r2SCAN predicts that an O atom (bonded to 1 In, 1 Ga and 1 Zn; 3.19 Å from the defect) at an O vacancy holding one H (charge -1; as H on metal; the missing O was bonded to 2 In and 2 Zn; nearest metals In at 2.0 Å, Zn at 2.0 Å, In at 2.5 Å, Zn at 2.8 Å and Ga at 3.6 Å) in a-InGaZnO4 (remark: such values missed their lab check; a learned potential made the glass; it may ionize in a larger cell; metals trap two of the electrons, and in HSE06 such forms are almost never as stable as charge +1) has a NQCC C_Q for ¹⁷O of 4.98 MHz and a ηQ of 0.79.